Task: estimate the r²SCAN result for ScHf2N3 (space group P-3m1, #164).
Answer: density ρ 10.69 g cm⁻³, energy relative to competing phases 11 meV per atom, cohesion energy 7.26 eV atom⁻¹ and electronic DOS g(EF) 0.24 per eV per atom